DFT results

Compound	Symmetry	Case	Functional	Remark	²⁹Si Fermi contact term [MHz]	A_dip(²⁹Si) (A∥ = A_iso + 2A_dip) [MHz]
4H-carborundum	P6₃mc	chlorine-on-carbon substitution paired with a boron-on-carbon substitution, 4H polytype, charge +1, spin 1/2, on the hexagonal site of C and the quasi-cubic site of C, about Cs symmetry, nucleus: Si with 3 C at 1.83 to 1.84 Å, 1 Cl at 2.49 Å and 3 Si at 2.61 to 2.62 Å, with the most spin	PBEsol on HSE06 geometries	the isotropic part lacks core polarization	-146	-40.6
elemental silicon (Si)	-	tellurium on a lattice site paired with bismuth on a lattice site, charge 0, spin 1/2, about C3v symmetry, nucleus: Si with 4 Si at 2.36 Å, 4.48 Å from the atom with the most spin, mean of 3 alike, the higher in isotropic coupling's size of 2 such	DD-PBE0 on HSE06 geometries	probably depends on the cell's size; the isotropic part lacks core polarization	-21.7	0.12